Computed values

We ran r2SCAN+rVV10 on the reaction Sb (adatom) + As (top layer) → Sb (top layer) + As (adatom) (incorporation of an adatom) on bare GaAs(110) (surface supercell of 1.35 nm²) and found that its net Bader charge of the top-layer Sb atom is -0.23 e.

When a neutral Sb atom on N's site in GaN(0001) 2×2 (N adatoms, H-covered) (surface supercell of 1.05 nm²) is calculated with r2SCAN+rVV10 (remark: includes a rearrangement of the surface), the Bader charge of the Sb atom (in an adatom's place) is -0.13 e, the Bader charge of Sb in the first subsurface layer is -0.35 e and the atoms-in-molecules charge of Sb, fourth atomic layer is -0.67 e.